According to GW (G0W0 from r2SCAN), a neutral N self-interstitial in CaGa2SiN4 [I-42m] (32-atom supercell) has a computed max. energy gap near EF of 2.188 eV and a computed electronic gap between occupied and empty levels of 2.188 eV.
At the r²SCAN level, a substitutional Ga impurity at the Ir site in A15 Nb3Ir (1 in every 8 substituted) shows a ΔE_sub of 1.01 eV.
At the r²SCAN level, the (010) surface plane of SrAuSbSe3 [P21/m] (film thickness 4.0 Å) shows a computed energy band gap of 0.00 eV.
According to PBEsol, Zr3RhGa5 [P-62m] has a lowest zone-centre optic mode frequency (negative when imaginary) of 122.2 cm^-1.
At the LDA level, the (11-20) surface plane of kotulskite (PdTe) [P63/mmc] (film thickness 8.3 Å) shows a work function φ of 5.04 eV.
According to r²SCAN, CaPd2Sn [Pna21] has a V/N of 21.0 Å^3/atom.
At the PBEsol level, a neutral Zn-on-Mg antisite in Ca5MgZn2 [Fmmm] (32-atom cell, from the pure elements) shows a formation enthalpy of -0.21 eV.
According to PET-OMat-S (machine-learned potential), a neutral missing Ba atom in BaPt3Ni2 [P6/mmm] (pure-element reservoirs, 36-atom supercell) has a formation enthalpy of 4.01 eV.
According to PBEsol, a substitutional Co impurity at the Rh site in Mg3Rh3In [R-3m] (Co doping level: 16.7%) has an electronic DOS in a window of about ±0.4 eV centered on the Fermi energy of 0.485 states/eV per atom.
At the LDA level, the (10-11) surface of BaSi2 [P6/mmm] (11.6 Å film) (remark: doubtful) shows an electronic DOS in a window of about ±0.2 eV centered on the Fermi energy of 0.472 states/eV per atom.
According to HSE06, Mo substituting for Ta in TaNi3 [P63/mmc] (1 in 6) has a ΔE_sub of 1.65 eV.
According to r²SCAN, the (10-11) surface plane of AlB2-type CrB2 (film thickness 5.8 Å) (remark: doubtful: it includes the strain energy of another functional's geometry) has a surface energy of 1.88 J/m².
According to r²SCAN, La5In3 [I4/mcm] has a cell parameter a of 12.95 Å, a lattice constant c of 6.322 Å, a density of 6.512 g cm⁻³, an average nearest-neighbor distance of 3.302 Å and a shortest interatomic contact of 3.161 Å.
According to PBEsol, the (010) surface of Fe2Pt2Pd5 [C2/m] (3.8 Å film) has an electronic DOS in a window of about ±0.2 eV centered on the Fermi energy of 1.062 states/eV per atom and a near-EF spin polarization of -24.56 %.
At the SevenNet-0 (machine-learned potential) level, KTlS [P21/m] shows a K0 of 12 GPa.
At the rSCAN level, a neutral W vacancy in Ta2WRu [Fm-3m] (32-atom cell, from the pure elements) (remark: doubtful: it includes the strain energy of another functional's geometry) shows a formation enthalpy of 1.84 eV.